Calculated properties

hybrid DFT (HSE06) gives a neutral Ti vacancy (V_{Ti}) (next to 3 N) in CNSi2Ti4 (P-3m1) (32-atom host supercell) a density of states within about 0.4 eV of the Fermi energy of 0.312 states/eV per atom.
hybrid DFT (HSE06) gives Cu2MgS2Se2Si (C2) a calculated widest gap in the density of states around E_F of 2.475 eV and a calculated gap between the highest occupied and lowest unoccupied levels of 2.475 eV.
hybrid DFT (HSE06) predicts that Ba2S4V (I4/mmm) (remark: doubtful: it includes the strain energy of another functional's geometry) has a ΔE_f of -1.73 eV per atom.
BEEF-vdW predicts that the Sn2SrZn (010) surface (P2_1/m) (11.3 Å thick film) (remark: doubtful: it includes the strain energy of another functional's geometry) has a surface energy of 0.49 J m-2.